DFT results

| Crystal | Case | Method | Remark | Result |
|---|---|---|---|---|
| Si3Ge (P-4m2) with Sb on 1.04% of the Si sites (3.8×10²⁰ cm⁻³) | ordered alloy, periodic array of neutral dopants, site beside 2 Si and 2 Ge, at the undoped r2SCAN lattice, site symmetry mm2, no spin-orbit coupling | r²SCAN | not checked against measurements; another form is close in energy, and other methods may prefer it | height of the Fermi level above the conduction band bottom for rigid-band doping of the pure crystal to the same free-electron density 0.299 eV; Fermi-level density of states N(E_F) for the same number of electrons in rigid host bands 3.1e+21 per eV per cm³ |
| BAs (F-43m) with Si on 6.25% of the B sites (2.3×10²¹ cm⁻³) | periodic array of neutral dopants, at the undoped r2SCAN lattice, no spin-orbit coupling | LAK on r2SCAN geometries | not checked against measurements; the Fermi level is uncertain | E_F − E_C 0.437 eV |
| MgZnO2:Ce (Pmc2₁, No. 26) with Ce substituting for 3.12% of the Mg (6.6×10²⁰ cm⁻³) | atomically ordered alloy, neutral dopants on a regular lattice, r2SCAN cell of the dopant-free crystal, SOC off | TASK on r2SCAN geometries | not checked against measurements | height of the Fermi level above the conduction band bottom for rigid-band doping of the pure crystal to the same free-electron density 0.687 eV; Fermi-level density of states N(E_F) for the same number of electrons in rigid host bands 1.6e+21 per eV per cm³ |
| Fd-3m diamond doped to a level of 2.8×10²¹/cm³ by replacing 1.56% of its C with As | regularly spaced neutral dopants, constrained to the pristine r2SCAN cell, no SO coupling | LAK on r2SCAN geometries | not checked against measurements | height of the Fermi level above the conduction band bottom for rigid-band doping of the pure crystal to the same free-electron density 0.411 eV; Fermi-level density of states N(E_F) for the same number of electrons in rigid host bands 1.1e+22 per eV per cm³ |
| InGaZnO4 (R3m) with Sc on 6.25% of the Zn sites (7.7×10²⁰ cm⁻³) | crystal with Ga and Zn in separate layers, periodic array of neutral dopants, at the undoped r2SCAN lattice, no spin-orbit coupling | TASK on r2SCAN geometries | not checked against measurements | height of the Fermi level above the conduction band bottom for rigid-band doping of the pure crystal to the same free-electron density 0.918 eV; Fermi-level density of states N(E_F) for the same number of electrons in rigid host bands 1.5e+21 per eV per cm³ |
| Zn2SnO4 (P4122) with H replacing 3.12% of the O atoms, i.e. 1.5×10²¹ H atoms per cm³ | neutral dopants in a periodic cell, adjacent to 3 Zn and 1 Sn, pure-host r2SCAN lattice, point group 1 at the site, spin-orbit coupling excluded | r²SCAN | not checked against measurements | height of the Fermi level above the conduction band bottom for rigid-band doping of the pure crystal to the same free-electron density 1.380 eV; Fermi-level density of states N(E_F) for the same number of electrons in rigid host bands 2.2e+21 per eV per cm³ |
| β-Ga2O3 (space group C2/m) doped with 6.3×10²⁰ cm⁻³ Nb substituting for 1.67% of the Ga | uncharged dopants in a regular array, each next to 6 oxygen atoms, r2SCAN lattice as before doping, mirror-only site symmetry, SOC ignored | TASK on r2SCAN geometries | not checked against measurements; the band is ill-defined, so it's taken as rigid; dopant states pin the Fermi level, so the carrier count is an estimate | E_F − E_C 0.503 eV |
| GaAlAs2 (space group P-4m2) in which S replaces 3.12% of the As atoms (6.8×10²⁰ cm⁻³) | atomically ordered alloy, neutral dopants on a regular lattice, r2SCAN cell of the dopant-free crystal, SOC off | LAK on r2SCAN geometries | not checked against measurements | height of the Fermi level above the conduction band bottom for rigid-band doping of the pure crystal to the same free-electron density 0.391 eV; Fermi-level density of states N(E_F) for the same number of electrons in rigid host bands 5.3e+21 per eV per cm³ |